Computed values

formula  space group  system  theory  remark  result
Cu2Te (copper telluride)  C2/m  neutral V(Te), 24-atom supercell, Te-rich conditions  rVV10  -  E_form 1.54 eV
VNi2Zn  P4/mmm  (110) surface, 9.0 Å film  DFT-r2SCAN  -  density of states N(E) averaged over approximately EF ± 0.2 eV 0.721 states/eV per atom
CdHgZn8Se6Te4  C2  -  DFT-HSE06  -  D_calc 5.699 g cm⁻³; average nearest-neighbor distance 2.543 Å; cell length a 5.954 Å; unit cell dimension b 29.93 Å; cell length c 5.953 Å; β angle of the conventional unit cell 90.25 degrees
Fe7B3  P63mc  S substituting for B, 1 in 12  DFT-HSE06  -  density of states N(E) averaged over approximately EF ± 0.4 eV 0.266 states/eV per atom; spin polarization P close to the Fermi level -32.48 %; total spin moment ms of the cell 68.24 μB; maximum site-projected spin moment 2.803 μB
intermetallic Hf3ZrPd2  P4mm  neutral Zr(Hf) (next to 9 Hf and 5 Pd), 24-atom supercell, referenced to the pure elements  DFT-r2SCAN  -  E_form 0.04 eV
MoIr2Co  Amm2  Pt substituting for Ir (site 2 of 3), 1 in 16  DFT (LDA)  -  density of states N(E) averaged over approximately EF ± 0.4 eV 0.853 states/eV per atom; spin polarization P close to the Fermi level 1.52 %; total spin moment ms of the cell 3.14 μB; maximum site-projected spin moment 0.443 μB
fergusonite LuNbO4  C2/c  Mn substituting for Nb, 1 in 4  r2SCAN+rVV10  -  total spin moment ms of the cell 2 μB; maximum site-projected spin moment 1.619 μB
intermetallic Ca2Ir4ZnGa3  P-4m2  neutral H(i), 40-atom supercell, referenced to the pure elements  DFT-HSE06  doubtful: it includes the strain energy of another functional's geometry  E_form -0.19 eV
intermetallic PdAuAl4  -  thin (101)-oriented layer, ~14 Å slab cut parallel to {111} of the cubic parent structure, with Sn occupying the outermost Al sites  DFT-r2SCAN  -  work function Φ 4.35 eV
Sr2SbBr (101)  I41/amd  t_film = 17.5 Å  HSE12  -  calculated direct gap Eg,dir 2.055 eV
perovskite FeSrO3  -  Zr(Sr), 1 in every 7 substituted  DFT-PBEsol  -  density of states N(E) averaged over approximately EF ± 0.4 eV 0.338 states/eV per atom; spin polarization P close to the Fermi level -46.69 %; total spin moment ms of the cell 22.25 μB; maximum site-projected spin moment 2.641 μB
Sc8C3Se3O  R-3m  N(C), 1 in every 6 substituted  DFT-r2SCAN  -  substitution energy E_sub -1.98 eV
CuCd2GaS4 (copper cadmium gallium sulfide)  Cm  -  HSE03  -  calculated direct gap Eg,dir 0.949 eV
wurtzite CdSe  -  Ti(Cd), Ti doping level: 5.56%  DFT-HSE06  doubtful  total spin moment ms of the cell 2 μB
intermetallic Y2ScIn2 (100)  P4/mbm  t_film = 7.8 Å  r2SCAN+D3(BJ)  -  surface energy σ 1.58 J/m2
LaSnO (lanthanum tin oxide)  P4/nmm  (100)-oriented surface, t_film = 6.1 Å  DFT-HSE06  -  work function Φ 2.66 eV
CsCaMnCl6 (cesium calcium manganese chloride)  C2  neutral Cl(i), simulation box of 27 atoms  DFT-r2SCAN  -  total spin moment ms of the cell 11 μB; maximum site-projected spin moment 3.745 μB
KLi2LuSb2 (potassium lithium lutetium antimonide)  P-3m1  (11-20)-oriented surface, t_film = 6.9 Å  DFT-HSE06  -  calculated band gap 1.53 eV
Hf3SnO8 (hafnium tin oxide)  C2/m  neutral V(Hf) (site 1 of 2), 36-atom supercell, referenced to the pure elements  optB88-vdW  doubtful: it includes the strain energy of another functional's geometry  E_form 18.44 eV
V2Pt  Fmmm  -  DFT (LDA)  doubtful: it includes the strain energy of another functional's geometry  formation enthalpy -0.33 eV per atom
Al3NiCoIrZr3  P3  neutral Ir(Zr), simulation box of 27 atoms  MS-B86bl  -  density of states N(E) averaged over approximately EF ± 0.4 eV 0.577 states/eV per atom
GaSbSe2Te  P3m1  -  rev-vdW-DF2  -  density of states N(E) averaged over approximately EF ± 0.4 eV 0.196 states/eV per atom
intermetallic Y2Co2Zn  P4/mbm  -  DFT-PBEsol  -  density of states N(E) averaged over approximately EF ± 0.4 eV 0.942 states/eV per atom
intermetallic HfTiMoPd (110)  P4mm  t_film = 4.6 Å  mBEEF  -  density of states N(E) averaged over approximately EF ± 0.2 eV 1.016 states/eV per atom